At the MACE-MPA-0 (machine-learned potential) level, ordered In0.5Ga0.5P (P-4m2, tetragonal) shows a volume of 23.7 Å³ per atom.